DFT results

Formula	Space group	Method	Magnetic moment [μB/atom]
TiVO4	Cmmm	DFT-PBE	0.17
GaTlNi2O5	Cmcm, #63	PBE+U	0.00